First-principles data

At the hybrid DFT (HSE06) level, the Al_Ti-H_i complex in rutile (TiO2) (charge -1, spin 1/2, about C1 symmetry, nucleus: Ti with 6 O at 1.97 to 2.04 Å, with the most spin) (remark: hardly checked against measurements for such a metal; the orbital term is left out, and may be large) shows an axial ⁴⁷Ti hyperfine coupling b (A∥ = a + 2b) of 13.4 MHz.